First-principles data

Task: estimate the HSE06 result for Hf2CN4(11-20) in P-3m1 (8.8 Å thick film).
Answer: CBM depth below vacuum 2.63 eV

Q: What does PBEsol give for La3AgO6(1 1 0) in P2/m (12.7 Å thick film)?
A: The CBM depth below vacuum is 4.39 eV.

Q: What does HSEsol give for the (11-20) surface of Sr2PtNiO6 in R-3 (8.3 Å film) (remark: doubtful)?
A: The CBM depth below vacuum is 6.11 eV.

Q: What does r2SCAN+rVV10 give for HgZnTe2(1 1 0) in I-42d (11.1 Å thick film)?
A: The CBM depth below vacuum is 3.91 eV.

Task: estimate the r2SCAN+D3(BJ) result for a free-standing 2D crystal of Bi3Sb3S4Te5 in P1 (2 layers thick) (remark: doubtful).
Answer: CBM depth below vacuum 4.23 eV

Task: estimate the r²SCAN result for the Pb_In defect in a sheet of InGaTe2 (sublattice concentration 1/9) (remark: doubtful).
Answer: CBM depth below vacuum 4.37 eV

Q: What does HSE06 give for CuIrS2(0 0 1) in C2/m (12.2 Å thick film)?
A: The CBM depth below vacuum is 4.25 eV.

Q: What does HSE06 give for Na2PdH4(1 0 0) in I4/mmm (13.1 Å thick film)?
A: The CBM depth below vacuum is 3.12 eV.

Q: What does PBEsol give for a (100) slab of GeTe (around 12 Å in thickness)?
A: The CBM depth below vacuum is 3.82 eV.

Q: What does SG4 give for the (001) surface of CaMgS2 in Cmcm (13.7 Å film)?
A: The CBM depth below vacuum is 1.94 eV.

Q: What does PBEsol give for the (110) surface of ZnHfN2 in I-42d (6.6 Å film)?
A: The CBM depth below vacuum is 2.77 eV.

Q: What does r²SCAN give for a free-standing 2D crystal of MnPtSe4 in C2/m (1-layer) (remark: not the ground state)?
A: The CBM depth below vacuum is 5.18 eV.

Q: What does LDA give for Rb2ZnAsH(0 1 0) in P2_1/m (8.4 Å thick film)?
A: The CBM depth below vacuum is 1.64 eV.

Task: estimate the MS0 result for LaBiO3(0001) in R-3 (9.9 Å thick film).
Answer: CBM depth below vacuum 0.64 eV

Q: What does vdW-DF3-opt1 give for a (111) slab of Rb2ZrBr6 (ca. 12 Å thick, in the ordered crystal's own setting, outermost Rb sites occupied by Tl)?
A: The CBM depth below vacuum is 4.23 eV.

Q: What does PBEsol give for the (110) surface of CsCl-type CsH in Pm-3m (13.1 Å film) (remark: doubtful: the cell, or its vacuum, may be too small for this result)?
A: The CBM depth below vacuum is 0.70 eV.

Task: estimate the r²SCAN result for In3Ga2PSb4(11-20) in R3m (4.4 Å thick film).
Answer: CBM depth below vacuum 3.73 eV

Task: estimate the N12-SX result for Rb2CuAuCl6(1 0 0) in I4/mmm (14.0 Å thick film).
Answer: CBM depth below vacuum 4.73 eV

Task: estimate the LDA result for YScN2(1 1 0) in I4_1/amd (13.3 Å thick film).
Answer: CBM depth below vacuum 2.95 eV

Task: estimate the HSE12s result for pseudobrookite-type Sc2TiO5(0 0 1) (10.0 Å thick film).
Answer: CBM depth below vacuum 3.09 eV

Q: What does HSE06+D3(BJ) give for a free-standing 2D crystal of beta-TeI (2 layers thick)?
A: The CBM depth below vacuum is 4.76 eV.

Task: estimate the PBEsol result for a (11-20) slab of In4P3As (t_film ≈ 10 Å, surface ∥ parent {110}_cubic, outermost As → Sb).
Answer: CBM depth below vacuum 4.13 eV

Task: estimate the HISS+SOC result for Pb3CdS2Se2(11-20) in R-3m (6.2 Å thick film).
Answer: CBM depth below vacuum 4.76 eV

Q: What does HSE06 give for KVSe2(11-20) in P6_3/mmc (5.2 Å thick film) (remark: doubtful: the cells may differ in a second way, such as a distortion that only some of them made, so their differences needn't come from the stated change)?
A: The CBM depth below vacuum is 3.15 eV.

Task: estimate the PBEsol result for the (11-20) surface of In5N2PAs2 in R3m (7.9 Å film).
Answer: CBM depth below vacuum 4.56 eV

Q: What does HSE12s give for Cs2TeO2F4(0 1 0) in C2/m (9.4 Å thick film)?
A: The CBM depth below vacuum is 2.21 eV.

Task: estimate the LDA result for the (11-20) surface of Cs2KI3 in P-3m1 (10.5 Å film).
Answer: CBM depth below vacuum 1.37 eV

Task: estimate the PBEsol result for CdO(0001) in P6_3/m (5.6 Å thick film).
Answer: CBM depth below vacuum 4.55 eV

Task: estimate the HSEsol+SOC result for In2BiO5(1 1 0) in C2/c (10.0 Å thick film) (remark: doubtful: the cells may differ in a second way, such as a distortion that only some of them made, so their differences needn't come from the stated change).
Answer: CBM depth below vacuum 5.22 eV

Q: What does PBEsol+U+SOC give for the (100) surface of CsGdTe4 in P4/nbm (6.8 Å film)?
A: The CBM depth below vacuum is 3.85 eV.

Q: What does PBEsol give for a sheet of Nb2Mo2O11 in R-3m (2 layers)?
A: The CBM depth below vacuum is 6.53 eV.

Q: What does HSE06 give for the (101) surface of Ru2ZnO6 in P42/mnm (8.1 Å film) (remark: doubtful)?
A: The CBM depth below vacuum is 6.66 eV.